DFT results

According to r2SCAN, a Zn atom (bonded to 4 O; 3.54 Å from the defect) at an O vacancy (charge +2; the missing O was bonded to 1 Ga and 3 Zn; nearest metals Ga at 1.8 Å, Zn at 2.2 Å, Zn at 2.3 Å, Zn at 2.3 Å and Zn at 3.1 Å) in amorphous GaZnO_x (Ga/Zn = 1/2) (remark: such values missed their lab check; a learned potential made the glass) has a quadrupole coupling C_Q of ⁶⁷Zn of -27.8 MHz and a field-gradient asymmetry η of 0.51. At the LAK on r²SCAN geometries level, a Zn atom (bonded to 4 O; 3.08 Å from the defect) at an O vacancy (charge +2; the missing O was bonded to 4 Zn; nearest metals Zn at 2.0 Å, Zn at 2.4 Å, Zn at 2.8 Å, Zn at 2.8 Å and Zn at 3.1 Å) in amorphous InZnO_x (In/Zn = 1/2) (remark: such values missed their lab check; a learned potential made the glass; includes a lasting rearrangement of the glass) shows a quadrupole coupling C_Q of ⁶⁷Zn of 15.3 MHz. At the r²SCAN with semicore states level, a Zn atom (bonded to 5 O at 1.94 to 2.41 Å) in amorphous Ga-Zn oxide (Ga:Zn = 1:5) (defect-free, quenched sample 7) (remark: such values missed their lab check; a learned potential made the glass) shows a quadrupole coupling C_Q of ⁶⁷Zn of 29.2 MHz. According to r2SCAN, a Zn atom (bonded to 4 O; 3.43 Å from the defect) at interstitial H (charge -1; as H on metal; nearest metals Zn at 1.6 Å, Zn at 1.7 Å, Ga at 2.8 Å, Ga at 3.3 Å and Zn at 3.4 Å) in amorphous GaZnO_x (Ga/Zn = 1/1) (remark: such values missed their lab check; a learned potential made the glass; usually not the lowest form at this charge; includes a lasting rearrangement of the glass; the sign means little, as η is near 1) has a quadrupole coupling C_Q of ⁶⁷Zn of -11.6 MHz and a field-gradient asymmetry η of 0.98. According to HSE06 on r²SCAN geometries, a Zn atom (bonded to 3 O; to 4 O without the defect; 1.70 Å from the defect) at an O vacancy (charge 0; the missing O was bonded to 1 In and 3 Zn; nearest metals Zn at 1.7 Å, Zn at 1.7 Å, Zn at 1.7 Å, In at 2.5 Å and In at 3.4 Å) in amorphous InZnO_x (In/Zn = 1/5) (remark: such values missed their lab check; a learned potential made the glass) has a quadrupole coupling C_Q of ⁶⁷Zn of 19.7 MHz. At the r2SCAN level, a Zn atom (bonded to 3 O; to 4 O without the defect; 2.01 Å from the defect) at an O vacancy holding one H (charge -1; as H on metal; the missing O was bonded to 1 Ga and 3 Zn; nearest metals Zn at 1.5 Å, Ga at 1.7 Å, Zn at 2.0 Å, Zn at 2.3 Å and Ga at 3.4 Å) in amorphous oxide with a metal composition of In:Ga:Zn = 1:3:6 (remark: such values missed their lab check; a learned potential made the glass; metals trap two of the electrons, and in HSE06 such forms are almost never as stable as charge +1) shows a quadrupole coupling C_Q of ⁶⁷Zn of -16.9 MHz and a field-gradient asymmetry η of 0.81. At the r2SCAN level, a Zn atom (bonded to 4 O; 3.05 Å from the defect) at an O vacancy (charge +2; the missing O was bonded to 1 Ga and 3 Zn; nearest metals Zn at 1.7 Å, Zn at 2.4 Å, Ga at 2.4 Å, Zn at 3.0 Å and Ga at 3.3 Å) in amorphous oxide with a metal composition of In:Ga:Zn = 1:1:2 (remark: such values missed their lab check; a learned potential made the glass; includes a lasting rearrangement of the glass) shows a quadrupole coupling C_Q of ⁶⁷Zn of 27.7 MHz and a field-gradient asymmetry η of 0.84. At the r2SCAN level, a Zn atom (bonded to 4 O; 2.91 Å from the defect) at interstitial H (charge -1; as a hydroxyl; nearest metals Zn at 2.3 Å, Zn at 2.4 Å, Ga at 2.7 Å, Zn at 2.9 Å and Ga at 3.0 Å) in amorphous oxide with a metal composition of In:Ga:Zn = 2:1:3 (remark: such values missed their lab check; a learned potential made the glass; it may ionize in a larger cell; metals trap two of the electrons, and in HSE06 such forms are almost never as stable as charge +1; the sign means little, as η is near 1) shows a quadrupole coupling C_Q of ⁶⁷Zn of -16.2 MHz and a field-gradient asymmetry η of 0.98. At the LAK on r²SCAN geometries level, a Zn atom (bonded to 4 O at 1.93 to 1.98 Å) in amorphous In-Ga-Zn oxide (In:Ga:Zn = 1:1:4) (defect-free, quenched sample 5) (remark: such values missed their lab check; a learned potential made the glass) shows a quadrupole coupling C_Q of ⁶⁷Zn of -17.3 MHz. At the r2SCAN level, a Zn atom (bonded to 3 O and 1 H; to 4 O without the defect; 1.68 Å from the defect) at an O vacancy with one H 3.7 Å away (charge -1; as H on metal; the missing O was bonded to 4 Zn; the metals nearest to the vacant site are Zn at 1.3 Å, Zn at 1.7 Å, Zn at 1.7 Å, Zn at 2.8 Å and In at 3.3 Å) in amorphous InZnO_x (In/Zn = 1/3) (remark: such values missed their lab check; a learned potential made the glass; it may ionize in a larger cell; metals trap two of the electrons, and in HSE06 such forms are almost never as stable as charge +1; includes a lasting rearrangement of the glass) shows a quadrupole coupling C_Q of ⁶⁷Zn of 10.1 MHz and a field-gradient asymmetry η of 0.41. According to r2SCAN, a Zn atom (bonded to 4 O and 1 H; to 5 O without the defect; 1.88 Å from the defect) at an O vacancy with one H 3.5 Å away (charge -1; as H on metal; the missing O was bonded to 1 Ga and 3 Zn; the metals nearest to the vacant site are Zn at 1.5 Å, Ga at 1.7 Å, Zn at 2.0 Å, In at 3.3 Å and Ga at 3.5 Å) in amorphous In-Ga-Zn oxide (In:Ga:Zn = 3:2:1) (remark: such values missed their lab check; a learned potential made the glass; metals trap two of the electrons, and in HSE06 such forms are almost never as stable as charge +1) has a quadrupole coupling C_Q of ⁶⁷Zn of -13.8 MHz and a field-gradient asymmetry η of 0.78. According to r2SCAN, a Zn atom (neighbours O at 1.93, 1.98, 2.02 and 2.11 Å; nearest metal Ga at 2.75 Å; 2.3 Å from the defect) at interstitial H (charge +1; as a hydroxyl; nearest metals Zn at 2.3 Å, Zn at 2.6 Å, In at 2.7 Å, Ga at 2.7 Å and Zn at 2.7 Å) in amorphous InGaZnO4 (cooled at 270 K/ps) (remark: such values missed their lab check; a learned potential made the glass) has a quadrupole coupling C_Q of ⁶⁷Zn of 21.2 MHz and a field-gradient asymmetry η of 0.69.